Calculated properties

Compound & Space group & Case & Theory & Remark & Result \\
\hline
hexagonal Sc$_{6}$ZnBi$_{2}$ & P$\bar{6}$2m, hexagonal & neutral interstitial H (H$_{\mathrm{i}}$), supercell of 27 atoms & r²SCAN+SOC & - & DOS near E$_{F}$ (about ±0.4 eV) 1.084 states/eV per atom \\
B₅N₄As & Imm2, #44 & substitutional Zn on the B site (next to 3 N), 1 in every 25 substituted & DFT (LDA) & - & DOS near E$_{F}$ (about ±0.4 eV) 0.037 states/eV per atom \\
monoclinic In$_{5}$As$_{3}$Sb$_{2}$ & C2/m, monoclinic & neutral interstitial H (H$_{\mathrm{i}}$), supercell of 30 atoms & r²SCAN+D4 & - & DOS near E$_{F}$ (about ±0.4 eV) 0.442 states/eV per atom \\
trigonal Au$_{5}$Cu$_{3}$Sn$_{8}$ & P3m1, trigonal & Al at the Sn position (AlSn) (site 6 of 8), 1/24 substitution & r²SCAN+SOC & - & DOS near E$_{F}$ (about ±0.4 eV) 0.326 states/eV per atom \\
trigonal NiCuIn$_{3}$ & P3m1, trigonal & - & BEEF-vdW & - & DOS near E$_{F}$ (about ±0.4 eV) 0.275 states/eV per atom \\
Nb2Co12P7 & P-6 & neutral Co-on-P antisite (next to 9 Co), 42-atom cell & DFT-r2SCAN & - & DOS near E$_{F}$ (about ±0.4 eV) 0.495 states/eV per atom; spin polarization near the Fermi level 4.29 %; total spin magnetic moment of the cell 18.33 μ_B; highest spin moment of any atom 1.988 μ_B \\
Rh2O3(II)-type iron(III) oxide & - & Co at the Fe position (CoFe), 1/16 substitution & DFT-PBEsol & doubtful: the cell isn't fully relaxed & DOS near E$_{F}$ (about ±0.4 eV) 0.770 states/eV per atom; spin polarization near the Fermi level -79.32 %; total spin magnetic moment of the cell 15 μ_B; highest spin moment of any atom 0.946 μ_B \\
Pt5Pd3 & R-3m & Ni substituting for Pd, 1 in 12 & DFT-HSE06 & - & DOS near E$_{F}$ (about ±0.4 eV) 0.635 states/eV per atom; spin polarization near the Fermi level -53.07 %; highest spin moment of any atom 1.488 μ_B \\